niobium iron antimonide (F-43m, no. 216) / r2SCAN / a-axis lattice constant: 5.925 angstrom / density ρ: 8.640 g cm⁻³ / mean nearest-neighbour (NN) spacing: 2.565 angstrom / shortest interatomic distance d_min: 2.565 angstrom [lab value: a = 5.95 Å (half-Heusler)]
scandium monosulphide (Immm, no. 71) / PBEsol / a-axis lattice constant: 3.642 angstrom / unit-cell edge length b: 3.647 angstrom / length of lattice vector c: 5.149 angstrom / density ρ: 3.740 g cm⁻³ / mean nearest-neighbour (NN) spacing: 2.575 angstrom / mean interatomic distance between scandium and its 6 nearest neighbouring atoms: 2.576 angstrom [lab value: ScS (NaCl type, Fm-3m): density 3.66 g/cm³ (298 K)]